At the r2SCAN+rVV10//rev-vdW-DF2 level, CHCC* dissociation into CH* and C2* on Mo(321) (remark: the same calculation in rev-vdW-DF2 missed its lab check) shows a forward activation barrier from the adsorbed reactant of 0.80 eV.

According to r2SCAN+rVV10//rev-vdW-DF2, CH₃C(O)CHCC(a) → CH₂C(O)CHCC(a) + H(a) on the Si-terminated (111) face of CoSi₂ (remark: the same calculation in rev-vdW-DF2 missed its lab check; the surface itself rearranges) has a forward activation barrier from the adsorbed reactant of 1.25 eV.

At the r2SCAN+rVV10//rev-vdW-DF2 level, bond cleavage in N(CH₃)₂* yielding CH₃NCH₂* and H* on the Mo/N-terminated (001) facet of β-phase Mo₂N (remark: the same calculation in rev-vdW-DF2 missed its lab check) shows a forward activation barrier from the adsorbed reactant of 0.54 eV.

According to RPBE//rev-vdW-DF2, SiI₃(a) → SiI₂(a) + I(a) on the Si-terminated (110) face of Mo₃Si has a forward activation barrier from the adsorbed reactant of 0.18 eV.

According to r2SCAN+rVV10//rev-vdW-DF2, bond scission in CHC* to give CH* and C* on the C49-TiSi₂(021) slab terminated by Si atoms (bulk cell with a < c < b) (remark: the same calculation in rev-vdW-DF2 missed its lab check) has a forward activation barrier from the adsorbed reactant of 0.72 eV.

According to r2SCAN+rVV10//rev-vdW-DF2, Rh(CH₂CHCH₂)₂* ⟶ Rh(CH₂CHCH₂)(CH₂CCH₂)* + H* at the Si-terminated (011) facet of RhSi (MnP structure type, lattice constants b < a < c) (remark: the same calculation in rev-vdW-DF2 missed its lab check; the barrier may be too low, as DFT didn't follow the whole path) has a forward activation barrier from the adsorbed reactant of 1.15 eV.

According to RPBE//rev-vdW-DF2, the reaction SiBrI* → SiI* + Br* on Si-terminated NbSi2(10-12) has a forward activation barrier from the adsorbed reactant of 0.19 eV.

At the rev-vdW-DF2 level, the reaction H2O* → OH* + H* on Ru(0001) (remark: this method missed its lab check) shows a forward activation barrier from the adsorbed reactant of 0.81 eV and a TS energy vs. gas-phase reactant of 0.20 eV.

According to optB88-vdW//rev-vdW-DF2, the decomposition of adsorbed Al(N(CH₃)₂)(acac) to adsorbed Al(acac) and N(CH₃)₂ fragments on NiAl(110) with Al/Ni termination (acac: acetylacetonate) (remark: the same calculation in rev-vdW-DF2 missed its lab check) has a forward activation barrier from the adsorbed reactant of 1.24 eV.

According to optB88-vdW//rev-vdW-DF2, the reaction CH3CHCH* → CH2CHCH* + H* on Al-terminated RuAl(100) (remark: the same calculation in rev-vdW-DF2 missed its lab check) has a forward activation barrier from the adsorbed reactant of 1.46 eV.

According to RPBE//rev-vdW-DF2, breaking of the H–O bond of surface-bound OH, giving H* and O*, on Rh(211) predosed to 7.5 O per nm² (1.07 nm² of surface per periodic cell) has a forward activation barrier from the adsorbed reactant of 1.25 eV, a reverse barrier referenced to the products adsorbed separately of 0.32 eV and a TS energy shift, covered minus clean surface, gas-referenced of 0.72 eV.

According to optB88-vdW//rev-vdW-DF2, SiH₂N(CH₃)₂* → N(CH₃)₂* + SiH₂* on Si-terminated TaSi₂(10-12) (remark: the same calculation in rev-vdW-DF2 missed its lab check; the barrier may be too low, as DFT didn't follow the whole path) has a forward activation barrier from the adsorbed reactant of 0.61 eV.

According to optB88-vdW//rev-vdW-DF2, splitting of chemisorbed or physisorbed CHCC into CH* + C2* on aluminum-terminated θ-CuAl₂(001) (remark: the same calculation in rev-vdW-DF2 missed its lab check; the surface itself rearranges) has a forward activation barrier from the adsorbed reactant of 1.36 eV.

According to r2SCAN+rVV10//rev-vdW-DF2, the surface step Al(Me-amd)(CH₃)₂* → Al(CH₃)₂* + Me-amd* on the Al/Ir-terminated IrAl(110) surface (Me-amd: N,N'-dimethylacetamidinate) (remark: the same calculation in rev-vdW-DF2 missed its lab check) has a forward activation barrier from the adsorbed reactant of 0.15 eV and a TS energy vs. gas-phase reactant of -2.10 eV.

At the RPBE//rev-vdW-DF2 level, the reaction Ti(C2H4)(CH3)Cl2* → Ti(CH3)Cl2* + C2H4* on Al-terminated γ-TiAl(110) shows a forward activation barrier from the adsorbed reactant of 0.59 eV.

According to RPBE//rev-vdW-DF2, the reaction SiHF* → SiF* + H* on Ni/Si-terminated NiSi(111) (remark: the surface itself rearranges) has a forward activation barrier from the adsorbed reactant of 0.43 eV.

According to r2SCAN+rVV10//rev-vdW-DF2, the reaction C2H2* → 2 CH* on Ir(111) (remark: the same calculation in rev-vdW-DF2 missed its lab check) has a forward activation barrier from the adsorbed reactant of 0.61 eV and a TS energy vs. gas-phase reactant of -2.77 eV.

According to RPBE//rev-vdW-DF2, WOF₂* → WF₂* + O* on W(110) (remark: the barrier may be too low, as DFT didn't follow the whole path) has a forward activation barrier from the adsorbed reactant of 0.48 eV and a TS energy vs. gas-phase reactant of -3.14 eV.

At the rev-vdW-DF2 level, the reaction Al(iPr-amd)(CH3)2* → Al(iPr-amd)(CH3)* + CH3* on Cu(111) (iPr-amd: N,N'-diisopropylacetamidinate) (remark: this method missed its lab check) shows a forward activation barrier from the adsorbed reactant of 0.71 eV and a TS energy vs. gas-phase reactant of -0.23 eV.

At the optB88-vdW//rev-vdW-DF2 level, the reaction C6H6* → cyclo[CCHCHCHCHCH]* + H* on Si-terminated tetragonal MoSi2(112) (remark: the same calculation in rev-vdW-DF2 missed its lab check) shows a forward activation barrier from the adsorbed reactant of 1.31 eV and a TS energy vs. gas-phase reactant of 0.44 eV.

According to RPBE//rev-vdW-DF2, the reaction BHCl* → BCl* + H* on Co(0001) has a forward activation barrier from the adsorbed reactant of 0.07 eV.

According to RPBE//rev-vdW-DF2, CH₂NH(a) → CHNH(a) + H(a) on the Si-terminated (111) face of NiSi₂ has a forward activation barrier from the adsorbed reactant of 0.97 eV and a TS energy vs. gas-phase reactant of 0.17 eV.

At the r2SCAN+rVV10//rev-vdW-DF2 level, Al(CH₃)₂ClF(a) → Al(CH₃)₂F(a) + Cl(a) on the Al-terminated (110) face of Al₃Ta (remark: the same calculation in rev-vdW-DF2 missed its lab check) shows a forward activation barrier from the adsorbed reactant of 0.74 eV.

According to RPBE//rev-vdW-DF2, Ti(CH₃CH(CH₂)CH₃)(CH₃)Cl₂(ad) → Ti(CH₃C(CH₂)CH₃)(CH₃)Cl₂(ad) + H(ad) (Al₃Ti(110) slab, Al termination) (remark: further bonds break past the saddle) has a forward activation barrier from the adsorbed reactant of 0.92 eV.

At the RPBE//rev-vdW-DF2 level, the reaction C2H4* → 2 CH2* on Ni-terminated δ-Ni2Si(100) (axes b < a < c) shows a forward activation barrier from the adsorbed reactant of 2.01 eV and a TS energy vs. gas-phase reactant of 1.23 eV.

At the optB88-vdW//rev-vdW-DF2 level, the reaction Ti(N(CH3)2)2(NH3)Cl* → Ti(N(CH3)2)2(HCl)(NH2)* on N/Ti-terminated TiN(100) (remark: the same calculation in rev-vdW-DF2 missed its lab check) shows a forward activation barrier from the adsorbed reactant of 1.67 eV.

According to rev-vdW-DF2, the reaction Co(Me-amd)* → Co(CH3NC(CH3)NCH2)* + H* on Al/Co-terminated CoAl(110) (Me-amd: N,N'-dimethylacetamidinate) (remark: this method missed its lab check) has a forward activation barrier from the adsorbed reactant of 0.31 eV.

According to r2SCAN+rVV10//rev-vdW-DF2, the reaction AlH(N(CH3)2)2* → Al(N(CH3)2)2* + H* on Al/Rh-terminated RhAl(110) (remark: the same calculation in rev-vdW-DF2 missed its lab check) has a forward activation barrier from the adsorbed reactant of 0.20 eV and a TS energy vs. gas-phase reactant of -3.50 eV.

At the r2SCAN+rVV10//rev-vdW-DF2 level, COH(ads) → OH(ads) + C(ads) on Pt(111) (remark: the same calculation in rev-vdW-DF2 missed its lab check) shows a forward activation barrier from the adsorbed reactant of 1.95 eV.